Calculated properties

At the DFT (PBEsol) level, Ga on the Si site (GaSi) (site 1 of 4) in PbSi<sub>2</sub>C<sub>3</sub> (space group P3m1, trigonal) (1 in 12) shows a R(589 nm) of 30.39 %, a real part of the complex refractive index at 589 nm of 3.348, an optical constant k at λ = 589 nm of 0.578, a real part of the complex refractive index at 193 nm of 2.538 and an optical constant k at λ = 193 nm of 2.748. At the HSE06 hybrid DFT level, the (100) surface of ZrSnO4 (space group I-4m2) (9.9 Å film) shows a surface energy γ of 1.1 J/m^2.